DFT results

| crystal | symmetry | case | method | remark | result |
|---|---|---|---|---|---|
| TaVRuAl intermetallic | F-43m | - | PBEsol+SOC | - | N(E) within ~0.2 eV of EF 0.360 states/eV per atom; maximum local spin moment 2.082 μB; maximum on-site orbital magnetic moment (absolute value) 0.052 μB |
| LaCo2SiP | I4mm | (100) surface, d_slab = 5.9 Å | DFT-PBEsol | - | N(E) within ~0.2 eV of EF 0.721 states/eV per atom; maximum local spin moment 0.000 μB |
| HfTiSiGe | P2_1/m | (010) surface, d_slab = 7.4 Å | DFT-r2SCAN | - | N(E) within ~0.2 eV of EF 0.583 states/eV per atom |
| InVSe2 | P-6m2 | (11-20) surface, 4.9 Å film | DFT-PBEsol | - | N(E) within ~0.2 eV of EF 0.432 states/eV per atom |
| Pt3Sn intermetallic | P6_3/mmc | (0001) surface, d_slab = 9.2 Å | DFT-HSE06 | - | N(E) within ~0.2 eV of EF 0.361 states/eV per atom |
| Sr2Pd3 intermetallic | Cmce | - | OFR2 | - | N(E) within ~0.2 eV of EF 0.264 states/eV per atom |
| magnesium palladium arsenide MgPd2As | - | (001) film, ≈8-Å-thick layer, indices in the ordered crystal's lattice basis | v2-sregTM | - | N(E) within ~0.2 eV of EF 0.466 states/eV per atom |
| ThAsS | P4/nmm | - | TM | - | N(E) within ~0.2 eV of EF 0.337 states/eV per atom |
| cobalt silicide Co3Si | I4/mcm | - | DFT-r2SCAN | - | N(E) within ~0.2 eV of EF 0.967 states/eV per atom; spin polarization around the Fermi energy -72.08 %; maximum local spin moment 1.315 μB |
| Ti2Co2Pd intermetallic | P4/mbm | (101) surface, d_slab = 5.3 Å | DFT-HSE06 | - | N(E) within ~0.2 eV of EF 0.463 states/eV per atom |
| Hf3ZrCo2 intermetallic | Pmc2_1 | (110) surface, d_slab = 3.8 Å | DFT-HSE06 | - | N(E) within ~0.2 eV of EF 0.986 states/eV per atom |
| ZrTiAs2Te2 | Imm2 | (100) surface, d_slab = 7.2 Å | DFT-r2SCAN | - | N(E) within ~0.2 eV of EF 0.482 states/eV per atom |
| Sc2RuPd | P4/mmm | (110) surface, 6.8 Å film | v2-sregTM | - | N(E) within ~0.2 eV of EF 0.725 states/eV per atom |
| Zr2InN | - | (11-20) film, about 10 Å thick (on the ordered crystal's own axes), with Ga for the outermost In | DFT-PBEsol | - | N(E) within ~0.2 eV of EF 0.474 states/eV per atom |
| HfZr4C4N | I4/mmm | - | DFT-r2SCAN | - | N(E) within ~0.2 eV of EF 0.148 states/eV per atom |
| Mg4PdZn2 | - | (0001) film, about 7 Å thick (on the ordered crystal's own axes) | DFT-PBEsol | - | N(E) within ~0.2 eV of EF 0.412 states/eV per atom |
| FeIr4Zn intermetallic | - | (110) film, t ≈ 8 Å, outermost Fe atoms replaced with Mn | BEEF-vdW | - | N(E) within ~0.2 eV of EF 1.141 states/eV per atom; spin polarization around the Fermi energy 4.44 %; maximum local spin moment 3.323 μB |
| Ni3Te2Se4 | C2/m | (010) surface, d_slab = 7.3 Å | DFT-r2SCAN | - | N(E) within ~0.2 eV of EF 0.506 states/eV per atom |
| scandium zirconium nitride Sc2ZrN3 | Immm | (001) surface, d_slab = 14.3 Å | DFT-PBEsol | - | N(E) within ~0.2 eV of EF 0.259 states/eV per atom |
| TiNb3C2N2 | I4/mmm | - | optB88-vdW | - | N(E) within ~0.2 eV of EF 0.411 states/eV per atom |
| NiAgCu2Al6 intermetallic | Cm | (010) surface, d_slab = 8.2 Å | DFT-r2SCAN | - | N(E) within ~0.2 eV of EF 0.256 states/eV per atom |
| copper nickel oxide Cu2NiO3 | Pmmn | (010) surface, d_slab = 14.0 Å | DFT-r2SCAN | not the ground state | N(E) within ~0.2 eV of EF 0.382 states/eV per atom; spin polarization around the Fermi energy 5.02 %; maximum local spin moment 1.644 μB |
| Fe2Al intermetallic | I4_1/amd | (001) surface, d_slab = 22.3 Å | DFT-HSE06 | - | N(E) within ~0.2 eV of EF 0.300 states/eV per atom; spin polarization around the Fermi energy -26.11 %; maximum local spin moment 2.964 μB |
| Ag2Sn intermetallic | - | (100) film, ~7 Å thick | DFT-HSE06 | - | N(E) within ~0.2 eV of EF 0.338 states/eV per atom |
| titanium palladium germanide TiPdGe | P-6m2 | (11-20) surface, d_slab = 6.4 Å | rMS-RPBEl | - | N(E) within ~0.2 eV of EF 0.741 states/eV per atom |
| lutetium aluminum silicide LuAlSi | Cmcm | (110) surface, d_slab = 14.7 Å | r2SCAN+SOC | - | N(E) within ~0.2 eV of EF 0.384 states/eV per atom |
| AuAgIn intermetallic | P4/nmm | (001) surface, d_slab = 8.7 Å | DFT-r2SCAN | - | N(E) within ~0.2 eV of EF 0.306 states/eV per atom |
| BaGa2Al4 intermetallic | Cmmm | (110) surface, d_slab = 8.6 Å | vdW-DF2 | doubtful | N(E) within ~0.2 eV of EF 0.366 states/eV per atom |
| Pd2Zn3Al2 intermetallic | C2/m | - | DFT-PBEsol | - | N(E) within ~0.2 eV of EF 0.190 states/eV per atom |
| RhCo2Al3 intermetallic | P4/mmm | - | DFT-PBEsol | - | N(E) within ~0.2 eV of EF 0.431 states/eV per atom; spin polarization around the Fermi energy 12.47 %; maximum local spin moment 0.088 μB |
| La4Ag3Cu | P4/mmm | (110) surface, 7.8 Å film | DFT-r2SCAN | - | N(E) within ~0.2 eV of EF 1.043 states/eV per atom |
| Mn3Co2 intermetallic | C2/m | - | DFT-r2SCAN | - | N(E) within ~0.2 eV of EF 1.361 states/eV per atom |